formula  case  functional  remark  result
dried a-SiO2 with strained, exposed Si sites and 1.4 free OH/nm²  PH3 adsorbed, 1.45 nm² supercell  r2SCAN+rVV10  one patch of a glass that a learned potential made; the slab has a lower form  change in surface dipole moment per simulation cell upon adsorption (positive when its positive end faces outward) 0.73 e Å; ZPE correction to the adsorption energy 0.09 eV; ΔS_ads (harmonic, 250 °C, 1 bar) -138 J/(mol K)
gas-phase dissociative ionization e⁻ + Ni(CO)3(CNMe) → Ni(CO)2(CNMe)⁺ + CO + 2 e⁻  CNMe: methyl isocyanide  ωB97M-V//ωB97X-D3(BJ)  not checked against measurements; far from the other functionals; the double hybrid and the other functionals disagree  thermochemical threshold Eth(0 K) 7.47 eV
O vacancy holding two H in amorphous Ga-Zn oxide (Ga:Zn = 1:1)  8 electron-trapping sites sampled, Fermi level at the CBM  DD-PBE0  a learned potential made the glass; not checked against measurements  fraction of sites with stable charge state 0 100 %
aqueous [Hg(OH)3]⁻ ion  T-shaped, singlet  B3LYP-D4/C-PCM with no outer waters  -  maximum harmonic vibrational wavenumber 3797 1/cm